Task: estimate the harmonic transition-state theory on rev-vdW-DF2 result for loss of H from cyclo[C(CH(CH3)2)CH2CH2CH(CH3)CHCH]* to the surface, giving cyclo[C(CH(CH3)2)CH2CH2C(CH3)CHCH]* + H*, on Ru(10-11) (remark: this method missed its lab check on barriers).
Answer: log10 k_fwd (s⁻¹) at 200 °C 12.8, log10 k_fwd (s⁻¹) at 300 °C 12.9, log10 k_fwd (s⁻¹) at 400 °C 13.0 and base-10 logarithm of the per-site reverse rate constant in s⁻¹ at 300 °C and unit coverages 6.8

Q: What does harmonic transition-state theory on r²SCAN+rVV10//rev-vdW-DF2 give for the reaction SiH3Br* → SiH2Br* + H* on Mo(110) (remark: the same calculation in rev-vdW-DF2 missed its lab check on barriers; it probably has a faster way to split; no saddle was found on the path)?
A: The log10 k_fwd (s⁻¹) at 200 °C is 13.0, the log10 k_fwd (s⁻¹) at 300 °C is 13.1, the log10 k_fwd (s⁻¹) at 400 °C is 13.1, the base-10 logarithm of the per-site reverse rate constant in s⁻¹ at 300 °C and unit coverages is 9.4 and the log10 of the fraction of gas-phase collisions with the surface that lead to reaction at 300 °C is 0.0.

Task: estimate the harmonic transition-state theory on r²SCAN+rVV10//rev-vdW-DF2 result for cyclo[CCCH2CHCHCCHCH]* → cyclo[CCCHCHCCHCHCH]* + H* on Rh(111) (remark: the same calculation in rev-vdW-DF2 missed its lab check on barriers; the slab's lower magnetic state isn't used).
Answer: log10 k_fwd (s⁻¹) at 200 °C 7.4, log10 k_fwd (s⁻¹) at 300 °C 8.4, log10 k_fwd (s⁻¹) at 400 °C 9.2 and base-10 logarithm of the per-site reverse rate constant in s⁻¹ at 300 °C and unit coverages 3.6

Task: estimate the harmonic transition-state theory on optB88-vdW//rev-vdW-DF2 result for CH3C(CH2)CH3(a) → CH3C(CH)CH3(a) + H(a) on the Ir(111) facet (remark: the same calculation in rev-vdW-DF2 missed its lab check on barriers).
Answer: log10 k_fwd (s⁻¹) at 200 °C 10.0, log10 k_fwd (s⁻¹) at 300 °C 10.4, log10 k_fwd (s⁻¹) at 400 °C 10.8, base-10 logarithm of the per-site reverse rate constant in s⁻¹ at 300 °C and unit coverages 8.1 and log10 of the fraction of gas-phase collisions with the surface that lead to reaction at 300 °C 0.0